rhombohedral Zn$_{2}$PdBa (R$\bar{3}$m) by OFR2 → DOS within ~0.2 eV of E$_{F}$ 0.602 states/eV per atom, mean magnitude of the group velocity on the Fermi surface 4.851 10⁵ m/s
monoclinic CaSr$_{3}$Se$_{8}$ (P2), ε_[001] = +0.8%, uniaxial by PET-MAD-S 1.6+D3(BJ) (machine-learned potential) (remark: without LO-TO splitting) → highest optical phonon frequency at Γ 256 cm^-1
AgCu2I4 (P-42m), +2.4% biaxial strain in the (001) plane by GFN1-xTB (tight binding) (remark: without LO-TO splitting) → highest optical phonon frequency at Γ 187 cm^-1
Sn2PbSi (P3m1), at 3 GPa by PET-MAD-S 1.6 (machine-learned potential) (remark: without LO-TO splitting) → highest optical phonon frequency at Γ 451 cm^-1